Ag3PdAl3 (I4mm) by r2SCAN+D3(BJ) (remark: doubtful: the cell and its end members may not have kept one structure) → enthalpy of mixing ΔH_mix from the Immm end members Ag4Al3 and Pd4Al3 -33.97 meV/atom
Mo2VN3 (R32, #155) by DFT (PBEsol) → K_0 374 GPa
Ra2SrWO6 (C2/m) by DFT (PBEsol) → θ_D^el 226.6 K
MoLi2NaF6 (R-3, #148), -1.5% [0001] uniaxial strain by mBJ → magnetic moment 0.30 μB/atom
barium thioaluminate (I422, #97) by hybrid DFT (HSE06) → mean atomic volume 25.8 Å³/atom
ordered Mg0.5Zn0.5PbBr4 (C2/m, #12), -4.5% [010] uniaxial strain by PET-MAD-S 1.6+D3(BJ) (machine-learned potential) (remark: without LO-TO splitting) → ω_max(Γ) 250 cm⁻¹
Zr3SiSe (Cmcm), +2.4% biaxial strain in the (001) plane, other dimensions held by MACE-MPA-0 (machine-learned potential) → lowest optical-branch frequency at the BZ center (negative for an imaginary mode) 60.01 cm⁻¹
alpha-tin, under biaxial strain of +3% in the (001) plane by PBEsol+D3(BJ) → density of states within about 0.2 eV of the Fermi energy 0.079 states/eV per atom, E_strained − E_unstrained 11.01 meV/atom, half-trace of the in-plane stress tensor (compression negative) 1.689 GPa
Ag2Au2PtPdY2 (C222, #21) by hybrid DFT (HSE06) → E_f -0.69 eV atom⁻¹
W2Ti2N3 (I4/mmm, #139) by hybrid DFT (HSE06) → lowest optical-branch frequency at the BZ center (negative for an imaginary mode) 76.13 cm⁻¹
ordered Mg0.75Cd0.25O (Pmmm, #47), cell parameters taken from Mg3ZnO4 by DD-r2SCANH → computed energy band gap 5.29 eV
Al4Fe5Si (P4/mmm, #123), (110)-plane biaxial strain: +3%, cell clamped out of plane by DFT (PBEsol) → lowest optical-branch frequency at the BZ center (negative for an imaginary mode) 96.68 cm⁻¹
Hg3BeTe4 (I-42m, #121) by PET-OMat-S (machine-learned potential) (remark: without LO-TO splitting) → ω_max(Γ) 401 cm⁻¹
magnesium tin nitride (I-42d, #122) by PBEsol on HSE06 bands + SOC → one-third of the trace of the electron mobility tensor at 300 K 1017 cm² V⁻¹ s⁻¹, electron mobility (⊥ c, 300 K) 1028 cm² V⁻¹ s⁻¹, mobility of electrons parallel to the c axis at T = 300 K 994.3 cm² V⁻¹ s⁻¹, electron mobility μ_e in the loading direction at T = 300 K 1028 cm² V⁻¹ s⁻¹, average μ_e perpendicular to the stress direction at T = 300 K 1011 cm² V⁻¹ s⁻¹
Ru3Ti2Ta (P4/mmm, #123) by DFT-LDA (remark: doubtful: it includes the strain energy of another functional's geometry) → E_f -0.58 eV atom⁻¹
SnKH (P21/m, #11) by hybrid DFT (HSE06) → lowest optical-branch frequency at the BZ center (negative for an imaginary mode) 72.38 cm⁻¹
SnNi6Hf (P-6m2, #187) by DFT (r2SCAN) → phonon-limited in-plane resistivity ρ_ab at 300 K 47.51 μΩ·cm, phonon-limited electrical resistivity ρ_c at 300 K 14.83 μΩ·cm, λ_e-ph 0.203, electron MFP at 300 K 7.896 nm
ordered Cd0.5Hg0.25Mg0.25S (Pmm2, #25) by r2SCAN+SOC → E_f -0.89 eV atom⁻¹
LaBaNaBr6 (P3, #143) by DD-RSH-CAM → computed minimum direct band gap 6.471 eV
Cs2SiAsP (Ima2, #46) by DFT (PBEsol) → K_0 18 GPa
Zr3HfN4 (Pmm2) by LDA (VWN) → density of states within about 0.2 eV of the Fermi energy 0.269 states/eV per atom
AgYO2 (P63/mmc, #194), P = 8 GPa by DFT-LDA → mean atomic volume 14.7 Å³/atom
SnHf2Se6 (P-3m1, #164) by PET-MAD-S 1.6+D3(BJ) (machine-learned potential) (remark: without LO-TO splitting) → ω_max(Γ) 267 cm⁻¹
AlLuLa2S6 (R3, #146) by hybrid DFT (HSE06) → E_f -1.99 eV atom⁻¹